ReMoO₆ (space group P42₁2)
functional: DFT-LDA
remark: doubtful
density of states within about 0.4 eV of the Fermi level: 0.150 states/eV per atom

ScTaO4 (space group Cmmm)
functional: GGA-PBE
formation energy: -3.1 eV per atom

ordered PbHf₀.₅Ti₀.₅O₃ (space group P4mm)
functional: GGA-PBEsol
density: 9.215 g/cm³
mean distance to the nearest neighbour: 2.045 Å
lattice constant a: 5.631 Å
lattice constant c: 4.187 Å
shortest distance from Pb to another atom: 2.537 Å

CuPt-ordered Ga₀.₅Al₀.₅As, (0001)-plane biaxial strain: +2.4%
functional: GGA-PBE
energy relative to the unstrained cell: 11.76 meV/atom
mean in-plane stress, positive in tension: 3.252 GPa